Calculated properties

With r2SCAN, we obtain for Cr on Ti's site in anatase TiO2 in I41/amd (net spin 2 μB at charge +2 and 1 μB at charge +1) (remark: the same atoms are lower as another defect; the spin is unsure; such barriers missed their lab check, and real ones can be far lower) a classical electron-capture energy barrier from the crossing of the configuration-coordinate curves, initial charge +2 of 0.47 eV.
With DD-r2SCAN, we obtain for a hafnium monovacancy (V_Hf) in ordered Hf0.5Zr0.5O2 in Pc, monoclinic (total magnetization (μB): 0 for q = 0, 1 for q = -1) (remark: the same atoms are lower as another defect; a lower electronic state was found; the carrier changes its orbital on the way; one vibration describes it poorly; from an extrapolated curve; such barriers missed their lab check, and real ones can be far lower) a classical electron-capture energy barrier from the crossing of the configuration-coordinate curves, initial charge 0 of 0.00 eV.
Calculations on a vacancy of Ge next to a vacancy of Ge in zinc-blende SiGe in F-43m (an ordered alloy, net spin 1 μB at charge -1 and 0 μB at charge -2) with HISS (remark: the same atoms are lower as another defect; from an extrapolated curve; such barriers missed their lab check, and real ones can be far lower) yield a classical electron-capture energy barrier from the crossing of the configuration-coordinate curves, initial charge -1 of 0.02 eV.
Calculations on C on O's site in α-Al2O3 in R-3c (net spin 1 μB at charge -1 and 0 μB at charge -2, in a metastable form at charge -1) with HSE06 (remark: such barriers missed their lab check, and real ones can be far lower) yield a classical electron-capture energy barrier from the crossing of the configuration-coordinate curves, initial charge -1 of 1.12 eV, an activation barrier for capture of an electron at charge -1, Marcus model of 1.11 eV and a Marcus hole-capture barrier, q = -2 of 1.39 eV.
Calculations on the hydrogen-silicon pair (H_i–Si_C) in 4H-silicon carbide (C_h site, net magnetic moment 1 μB at q = 0 and 0 μB at q = -1, not the lowest-energy form but a metastable one at q = -1) with HSE06 (remark: one charge is never the lowest (negative U); such barriers missed their lab check, and real ones can be far lower) yield a classical electron-capture energy barrier from the crossing of the configuration-coordinate curves, initial charge 0 of 0.23 eV, an activation barrier for capture of an electron at charge 0, Marcus model of 0.10 eV, an E_b,p (classical, CC diagram, q = -1 before capture) of 0.86 eV and a Marcus hole-capture barrier, q = -1 of 0.31 eV.
Calculations on an oxygen monovacancy (V_O) in zircon (ZrSiO4) (total magnetization (μB): 0 for q = 0, 1 for q = -1) with HSE06 (remark: from an extrapolated curve; such barriers missed their lab check, and real ones can be far lower) yield a classical electron-capture energy barrier from the crossing of the configuration-coordinate curves, initial charge 0 of 0.01 eV and an activation barrier for capture of an electron at charge 0, Marcus model of 0.02 eV.
With HSE06, we obtain for the niobium-indium pair (Nb_Hf–In_Hf) in monoclinic hafnia (total magnetization (μB): 1 for q = +1, 0 for q = 0) (remark: the host also self-traps holes; from an extrapolated curve; such barriers missed their lab check, and real ones can be far lower) an E_b,p (classical, CC diagram, q = 0 before capture) of 0.12 eV and a Marcus hole-capture barrier, q = 0 of 0.13 eV.
With r2SCAN, we obtain for the boron-arsenic pair (B_Ga–As_N) in hexagonal gallium(III) nitride (total magnetization (μB): 1 for q = +1, 0 for q = 0) (remark: such barriers missed their lab check, and real ones can be far lower) a classical electron-capture energy barrier from the crossing of the configuration-coordinate curves, initial charge +1 of 0.86 eV.
With r2SCAN, we obtain for Au on Zn's site in wurtzite ZnO in P63mc (net spin 1 μB at charge +2 and 0 μB at charge +1) (remark: one charge would lose its carrier to a band; depends on the cell's size; from an extrapolated curve; such barriers missed their lab check, and real ones can be far lower) a classical electron-capture energy barrier from the crossing of the configuration-coordinate curves, initial charge +2 of 0.90 eV, an activation barrier for capture of an electron at charge +2, Marcus model of 1.67 eV and a Marcus hole-capture barrier, q = +1 of 0.42 eV.
With HSE06, we obtain for a bromine-for-oxygen substitution (Br_O) in β-gallium(III) oxide (at the O site with 3 Ga neighbors (average distance 1.91 Å), spin moment 1 μB in the +2 charge state and 0 μB in the +1 charge state) (remark: one charge is never the lowest (negative U); such barriers missed their lab check, and real ones can be far lower) a classical electron-capture energy barrier from the crossing of the configuration-coordinate curves, initial charge +2 of 0.97 eV.
Calculations on a magnesium-for-aluminum substitution (Mg_Al) in rhombohedral LAO (total magnetization (μB): 2 for q = +1, 1 for q = 0) with HSE06 (remark: the carrier changes its orbital on the way; from an extrapolated curve; such barriers missed their lab check, and real ones can be far lower) yield an E_b,p (classical, CC diagram, q = 0 before capture) of 0.15 eV and a Marcus hole-capture barrier, q = 0 of 0.17 eV.
Calculations on the carbon-zinc pair (C_i–Zn_Si) in diamond cubic silicon (overall spin moment 1 μB when the defect charge is -1, 0 μB when it is -2, metastable arrangement when it is -1) with HSE06 (remark: the same atoms are lower as another defect; such barriers missed their lab check, and real ones can be far lower) yield a classical electron-capture energy barrier from the crossing of the configuration-coordinate curves, initial charge -1 of 0.00 eV, an activation barrier for capture of an electron at charge -1, Marcus model of 0.00 eV and a Marcus hole-capture barrier, q = -2 of 2.03 eV.
With DD-r2SCAN, we obtain for a vanadium-for-zirconium substitution in baddeleyite (zirconium dioxide) (total magnetization (μB): 1 for q = 0, 2 for q = -1) (remark: the carrier changes its orbital on the way; the host also self-traps holes; from an extrapolated curve; such barriers missed their lab check, and real ones can be far lower) an E_b,p (classical, CC diagram, q = -1 before capture) of 1.02 eV.
Calculations on the vacancy-zirconium pair (V_Si–Zr_Si) in α-quartz silicon dioxide in P3_221, trigonal (total magnetization (μB): 0 for q = 0, 1 for q = -1) with HISS (remark: a lower electronic state was found; the carrier changes its orbital on the way; one vibration describes it poorly; from an extrapolated curve; such barriers missed their lab check, and real ones can be far lower) yield a classical electron-capture energy barrier from the crossing of the configuration-coordinate curves, initial charge 0 of 0.00 eV.
Calculations on Si on N's site next to interstitial H in beta-Si3N4 in P63/m (on the N site with 3 Si neighbours at a mean 1.74 Å, net spin 0 μB at charge 0 and 1 μB at charge -1) with DD-r2SCAN (remark: one charge is never the lowest (negative U); one vibration describes it poorly; such barriers missed their lab check, and real ones can be far lower) yield a classical electron-capture energy barrier from the crossing of the configuration-coordinate curves, initial charge 0 of 0.05 eV and an activation barrier for capture of an electron at charge 0, Marcus model of 0.00 eV.
Calculations on the hydrogen-vacancy pair (H_i–V_Ga) in cubic gallium(III) arsenide (total magnetization (μB): 1 for q = -1, 0 for q = -2) with DD-r2SCAN (remark: from an extrapolated curve; such barriers missed their lab check, and real ones can be far lower) yield an E_b,p (classical, CC diagram, q = -2 before capture) of 0.48 eV.
With HISS, we obtain for fluorine in an interstitial position (F_i) in bixbyite indium(III) oxide (total magnetization (μB): 2 for q = +1, 1 for q = 0) (remark: the same atoms are lower as another defect; the host also self-traps holes; from an extrapolated curve; such barriers missed their lab check, and real ones can be far lower) an E_b,p (classical, CC diagram, q = 0 before capture) of 0.05 eV and a Marcus hole-capture barrier, q = 0 of 0.07 eV.
Calculations on Li on Zn's site next to interstitial F in InGaZnO4 in P2/m (with its cations ordered, net spin 1 μB at charge -1 and 0 μB at charge -2) with HSE06 (remark: the pair isn't bound at some charges; such barriers missed their lab check, and real ones can be far lower) yield a classical electron-capture energy barrier from the crossing of the configuration-coordinate curves, initial charge -1 of 0.00 eV, an activation barrier for capture of an electron at charge -1, Marcus model of 0.01 eV and a Marcus hole-capture barrier, q = -2 of 0.01 eV.
With DD-r2SCAN, we obtain for the vacancy-zinc pair (V_N–Zn_Al) in w-aluminum nitride (total magnetization (μB): 0 for q = +2, 1 for q = +1) (remark: such barriers missed their lab check, and real ones can be far lower) an E_b,p (classical, CC diagram, q = +1 before capture) of 0.11 eV and a Marcus hole-capture barrier, q = +1 of 0.08 eV.
Calculations on N on O's site in rutile SnO2 in P42/mnm (net spin 1 μB at charge +4 and 2 μB at charge +3, in a metastable form at charge +4) with r2SCAN (remark: it has rearranged away from the named sites; the same atoms are lower as another defect; one charge is never the lowest (negative U); one vibration describes it poorly; one charge would lose its carrier to a band; from an extrapolated curve; such barriers missed their lab check, and real ones can be far lower) yield a classical electron-capture energy barrier from the crossing of the configuration-coordinate curves, initial charge +4 of 0.32 eV, an activation barrier for capture of an electron at charge +4, Marcus model of 0.10 eV, an E_b,p (classical, CC diagram, q = +3 before capture) of 1.06 eV and a Marcus hole-capture barrier, q = +3 of 0.86 eV.
With HISS, we obtain for a fluorine-for-oxygen substitution (F_O) in alpha-quartz germania (total magnetization (μB): 0 for q = +1, 1 for q = 0) (remark: one charge is never the lowest (negative U); one vibration describes it poorly; from an extrapolated curve; such barriers missed their lab check, and real ones can be far lower) a classical electron-capture energy barrier from the crossing of the configuration-coordinate curves, initial charge +1 of 0.14 eV, an activation barrier for capture of an electron at charge +1, Marcus model of 0.12 eV and a Marcus hole-capture barrier, q = 0 of 0.98 eV.
With HSE06, we obtain for a vacancy of Ti in tetragonal SrTiO3 in I4/mcm (net spin 1 μB at charge -3 and 0 μB at charge -4) (remark: one charge is never the lowest (negative U); depends on the cell's size; may include a distortion of the host itself; such barriers missed their lab check, and real ones can be far lower) a classical electron-capture energy barrier from the crossing of the configuration-coordinate curves, initial charge -3 of 0.14 eV.
Calculations on a carbon-for-oxygen substitution (C_O) in rock-salt magnesia (total magnetization (μB): 2 for q = +2, 3 for q = +1) with r2SCAN (remark: one charge is never the lowest (negative U); the carrier changes its orbital on the way; one vibration describes it poorly; from an extrapolated curve; such barriers missed their lab check, and real ones can be far lower) yield a classical electron-capture energy barrier from the crossing of the configuration-coordinate curves, initial charge +2 of 0.02 eV and an E_b,p (classical, CC diagram, q = +1 before capture) of 0.95 eV.
With r2SCAN, we obtain for a silicon-for-boron substitution (Si_B) in hexagonal boron nitride (total magnetization (μB): 0 for q = +1, 1 for q = 0) (remark: one vibration describes it poorly; such barriers missed their lab check, and real ones can be far lower) an E_b,p (classical, CC diagram, q = 0 before capture) of 0.85 eV.
Calculations on a vanadium-for-hafnium substitution in zircon-type hafnium orthosilicate (total magnetization (μB): 0 for q = +1, 1 for q = 0) with r2SCAN (remark: such barriers missed their lab check, and real ones can be far lower) yield an E_b,p (classical, CC diagram, q = 0 before capture) of 0.03 eV and a Marcus hole-capture barrier, q = 0 of 0.02 eV.
With r2SCAN, we obtain for the hydrogen-germanium pair (H_i–Ge_C) in diamond (carbon) (total magnetization (μB): 0 for q = +1, 1 for q = 0) (remark: it has rearranged away from the named sites; the pair isn't bound at some charges; from an extrapolated curve; such barriers missed their lab check, and real ones can be far lower) a classical electron-capture energy barrier from the crossing of the configuration-coordinate curves, initial charge +1 of 2.25 eV.
With r2SCAN, we obtain for a carbon-for-lanthanum substitution (C_La) in A-lanthana (total magnetization (μB): 2 for q = -3, 1 for q = -4) (remark: the same atoms are lower as another defect; such barriers missed their lab check, and real ones can be far lower) a classical electron-capture energy barrier from the crossing of the configuration-coordinate curves, initial charge -3 of 0.02 eV and an activation barrier for capture of an electron at charge -3, Marcus model of 0.02 eV.
Calculations on an oxygen-for-antimony substitution (O_Sb) in cubic gallium antimonide (overall spin moment 1 μB when the defect charge is 0, 0 μB when it is -1, metastable arrangement when it is -1) with HISS (remark: one charge is never the lowest (negative U); such barriers missed their lab check, and real ones can be far lower) yield a classical electron-capture energy barrier from the crossing of the configuration-coordinate curves, initial charge 0 of 0.02 eV, an activation barrier for capture of an electron at charge 0, Marcus model of 0.00 eV and a Marcus hole-capture barrier, q = -1 of 0.11 eV.